DFT results

r2SCAN+rVV10 predicts that a Pca2_1 Hf0.5Zr0.5O2(111) ferroelectric capacitor with Rh(111) electrodes under short-circuit boundary conditions (6 cation planes thick, ordered alloy, fcc Rh strained to fit the film, abrupt single-domain model, polarization counted from cubic fluorite, polarized from bottom to top, with one O vacancy just under cation plane 2 from the bottom (by its place in the cubic fluorite), on a site that is fourfold in the bulk, one per 45 Å², neutral cell, planes counted from the interface that the polarization points away from) (remark: not checked against measurements; the defect is spread over several sites) has a defect-induced band shift relative to the Fermi level in cation plane 1 of -0.37 eV, a defect-induced band shift relative to the Fermi level in cation plane 2 of -0.22 eV, a defect-induced band shift relative to the Fermi level in cation plane 3 of -0.28 eV, a defect-induced band shift relative to the Fermi level in cation plane 4 of -0.16 eV, a defect-induced band shift relative to the Fermi level in cation plane 5 of -0.09 eV and a defect-induced band shift relative to the Fermi level in cation plane 6 of -0.03 eV. PBEsol on HSE06 geometries gives interstitial H (charge +1; 1.2 Å into the amorphous Al2O3 from the interface; nearest its centre are H at 0.0 Å, O at 1.0 Å and O at 2.2 Å) in a stack of a-Al2O3-coated a-In3GaZn2O8 (remark: atoms' shifts narrowly missed their lab check; one small model of the interface; includes a wider rearrangement of the stack) an initial-state O 1s binding-energy shift caused by the defect (one atom 3.3 Å from the defect's centre) of 0.12 eV, an initial-state O 1s binding-energy shift caused by the defect (one atom 3.4 Å from the defect's centre, the lower in value of 2 sorts there) of 0.07 eV, an initial-state O 1s binding-energy shift caused by the defect (one atom 3.4 Å from the defect's centre, the higher in value of 2 sorts there) of 0.21 eV and an initial-state Al 2p binding-energy shift caused by the defect (one atom 3.4 Å from the defect's centre) of 0.15 eV. RPBE + transition-state theory with r2SCAN vibrations predicts that the Zr_i defect in zirconium trialuminide (space group I4/mmm, tetragonal) (D023 structure) (remark: the same calculation in r2SCAN missed its lab check on diffusion in compounds; its lowest form is Zr on Al's site plus Al interstitial) has a log10 of the defect's own diffusion coefficient in cm²/s at 300 °C (in the basal plane) of -15.1. r2SCAN molecular dynamics gives the Si recoil in silicon carbide (space group P6_3mc, hexagonal) (4H polytype, on one of the polytype's inequivalent sites, bonded to 4 C, 192-atom cell at 0 K, kicked along [0.83 -1 0.17 -0.06], 51° from pointing at a bonded neighbour, on a line that passes 0.6 Å from the C atom 3.6 Å ahead, one trajectory after a recoil of 51.4 eV) a distance of the struck atom from its site (at 36.64 fs) of 3.11 Å, a distance of the struck atom from its site (at 55.07 fs) of 3.48 Å, a distance of the struck atom from its site (at 82.13 fs) of 3.71 Å, a distance of the struck atom from its site (at 123.72 fs) of 4.07 Å, a distance of the struck atom from its site (at 185.9 fs) of 3.84 Å and a distance of the struck atom from its site (at 276.83 fs) of 3.02 Å.